## a-InGaZnO4 (low density, 5.24 g/cc), O atom (bonded to 1 In, 1 Ga and 1 Zn at 1.79 to 2.15 Å), defect-free, quenched sample 6
HSE06 on r2SCAN geometries results
remark: such values missed their lab check; a learned potential made the glass
quadrupole coupling C_Q of ¹⁷O: 4.14 MHz